First-principles data

VASP (PBE) run on Zr₃Si₅ on silicon doped at 2.5 × 10²⁰ cm⁻³ with aluminum occupying 1/3 of the sites in plane 1 finished: electron injection barrier = 0.0814 eV, Fermi-level penetration into the slab's own bands = 0.00 eV, log10 of the p-type specific contact resistivity = -8.40 Ω cm²